Calculated properties

We ran HISS on an In DB (neighbors: 2 As, 1 O) near the Al2O3/InAs(001) interface (In-terminated InAs) (0.7 Å into the InAs from interface 2, the lower cation-terminated (001) face of InAs against Al2O3, total charge 0, reaction: among the atoms of In• + HF, a step that breaks In-As and F-H and forms In-O, In-H and Al-F) (remark: one path at one site in one model; a more direct path may be much lower; not checked against measurements) and found that its forward barrier is 0.24 eV.
When a Ge dangling bond (backed by three Ge) near the interface of HfO2 on Ge(001) (0.7 Å into the Ge from interface 2, the lower (001) face of Ge against HfO2, total charge 0, reaction: Ge-H + H2O → Ge-OH + H2) is calculated with RPBE (remark: one path at one site in one model; may include a change elsewhere in the stack; not checked against measurements), the forward barrier is 1.06 eV, the reverse barrier is 1.79 eV and the reaction energy (final less initial state) is -0.73 eV.
When near-interfacial V_O in an amorphous HfO2/In3GaZn2O8 bilayer, both layers amorphous (2.0 Å into the amorphous In3GaZn2O8 from interface 2, total charge 0, reaction: the O vacancy + H2 → 2 H on its cations) is calculated with RPBE (remark: one path at one site in one model; only one step of a longer route, starting from an intermediate; not checked against measurements), the forward barrier is 0.76 eV, the reverse barrier is 0.66 eV and the reaction energy (final less initial state) is 0.11 eV.
When an Si-backed O dangling bond (one Si neighbour) near the SiO2/Si(110) interface (5.7 Å into the amorphous SiO2 from interface 1, total charge 0, reaction: O-H → bare O + H on a nearby anion) is calculated with RPBE (remark: one path at one site in one model; not checked against measurements), the forward barrier is 2.38 eV, the reverse barrier is 0.16 eV and the reaction energy (final less initial state) is 2.22 eV.
When a regular Si-O bond near the interface of HfO2/SiO2 on Si0.75Ge0.25(001) strained to Si (0.5 Å into the amorphous SiO2 from interface 1, the upper (001) face of Si0.75Ge0.25 against SiO2, total charge 0, reaction: Si-O + HCl → Si-Cl + H-O) is calculated with r²SCAN+rVV10 (remark: one path at one site in one model; not checked against measurements), the forward barrier is 0.71 eV, the reverse barrier is 0.66 eV and the reaction energy (final less initial state) is 0.04 eV.
When a regular Si-O bond near the interface of HfO2/SiO2 on Si(110) (1.0 Å into the amorphous SiO2 from interface 1, the upper (110) face of Si against SiO2, total charge 0, reaction: among the atoms of Si-O + H2, a step that breaks H-H and forms O-H and Si-H) is calculated with RPBE (remark: one path at one site in one model; a more direct path may be much lower; may include a change elsewhere in the stack; the reactants have a lower arrangement; not checked against measurements), the forward barrier is 1.05 eV.
We ran r²SCAN+rVV10 on V_O near the SiO2/polar-face 4H-SiC interface (model 4) (3.3 Å into the amorphous SiO2 from interface 1, the Si face, (0001), of 4H-SiC against SiO2, total charge 0, reaction: Si-Si + a free H atom → Si• + H-Si, or a bridge of H) (remark: one path at one site in one model; may include a change elsewhere in the stack; a doubtful saddle; no saddle lies above both ends; not checked against measurements) and found that its forward barrier is 0.00 eV and its reverse barrier is 2.16 eV.
When an O vacancy near the interface of SiO2 on a Si0.5Ge0.5(001) layer strained to the Si lattice (2.0 Å into the amorphous SiO2 from interface 1, total charge 0, reaction: Si-Si + H2 → Si-H + H-Si) is calculated with r²SCAN (remark: one path at one site in one model; may include a change elsewhere in the stack; not checked against measurements), the forward barrier is 1.80 eV, the reverse barrier is 2.35 eV and the reaction energy (final less initial state) is -0.55 eV.